r²SCAN+rVV10 predicts that CsK$_2$TaTe$_4$ (I-42m, #121) has an electron effective mass in the ab plane of 1.1 mₑ and a m$_e$* along c of 0.61 mₑ.